Calculations on Mg2GeSiN4 in Pc, No. 7 with DFT (PBEsol) yield a hole conductivity effective mass (directional harmonic mean) of 1.633 m_0.